{"compound": "O vacancy near the interface of amorphous Al2O3 on monolayer WSe2", "system": "3-coordinated site (all Al) in amorphous Al2O3, 2.1 Å away from interface 1", "method": "HISS", "remark": "one site in one model; one charge is only metastable; not converged with the cell's size; a lower structure may be missing; the same calculation in HSE06 missed its lab check", "ε(+2/+1) − E_VBM (monolayer WSe2) [eV]": 2.28, "ε(+2/0) − E_VBM (monolayer WSe2) [eV]": 1.89}